First-principles data

| Compound | Symmetry | System | Functional | Formation enthalpy [eV] |
|---|---|---|---|---|
| AuBiO6Sr2 | No. 12 | neutral native Bi interstitial, vs. pure elements, 50 atoms/cell | DFT-PBEsol | 1.7 |